First-principles data

Q: What does RPBE-D3//r²SCAN+rVV10 give for XeF₂ on a Si(100)-(2×1) slab whose dimers each hold one OH and one H, with all OH on the same side of the row (coverage 0.85 per nm², reacted: split into Xe (unbound) and 2 × F (on Si), 2 Xe-F bonds opened) (remark: not checked against measurements; other products may be lower)?
A: The reactive adsorption energy from the gas (negative if exothermic) is -6.60 eV.

Task: estimate the rev-vdW-DF2//r²SCAN+rVV10 result for Zr(NMe2)4 adsorbed on hydroxylated monoclinic HfO2(-111), with 2.3 terminal OH and 2.3 bridging OH per nm² (coverage 0.76 per nm², reacted: split into ZrC6H18N3 (on Hf and O) and C2H7N (with H from the surface, unbound), 1 Zr-N bond opened) (remark: not checked against measurements; other products may be lower).
Answer: reactive adsorption energy from the gas (negative if exothermic) -3.48 eV

Q: What does RPBE-D3//r²SCAN+rVV10 give for benzaldehyde adsorbed on α-cristobalite SiO2(101) with 2.4 OSiMe3 and 2.4 OH per nm² (coverage 0.61 per nm², reacted: C8H9O (with CH3 from the surface, on Si)) (remark: not checked against measurements; one of several forms of this termination; other products may be lower)?
A: The reactive adsorption energy from the gas (negative if exothermic) is -1.64 eV.

Task: estimate the rev-vdW-DF2//r²SCAN+rVV10 result for Hf(NMe2)4 adsorbed on Si0.5Ge0.5(100), with OH on each dimer's Si and H on its Ge, on alternate sides of the row (coverage 0.82 per nm², reacted: HfC8H25N4 (with H from the surface, on O)) (remark: not checked against measurements; one random arrangement of the alloy; other products may be lower).
Answer: reactive adsorption energy from the gas (negative if exothermic) -2.24 eV